Computed values

1. dissociation of adsorbed HCOOH into adsorbed COOH and H on Ru(10-11): optB88-vdW//rev-vdW-DF2 (remark: the same calculation in rev-vdW-DF2 missed its lab check) activation barrier from the adsorbed reactant 0.17 eV, energy of the transition state relative to the gas-phase reactant -0.89 eV
2. surface reaction MoO2Br2_ads → MoOBr2_ads + O_ads on Mo(110) with 6.2 × 10¹⁴ cm⁻² of preadsorbed O, 1.12 nm² of surface per periodic cell: optB88-vdW//rev-vdW-DF2 (remark: the same calculation in rev-vdW-DF2 missed its lab check on clean surfaces' barriers; the layer rearranges into a higher form than its reference, and a lower one may exist; it may split as it lands) activation barrier from the adsorbed reactant 0.51 eV